First-principles data

- Mg2Fe7O12 [C2/c]: r²SCAN+U total magnetic moment per atom 0.19 Bohr magnetons per atom
- europium zinc arsenide Eu₂Zn₂As₃ [#12]: r²SCAN mean energy of the filled arsenic 4s states measured from the Fermi level -11.45 eV, number of electrons in occupied 4p states per As atom 4.1, mean energy of the filled arsenic 4p states measured from the Fermi level -3.25 eV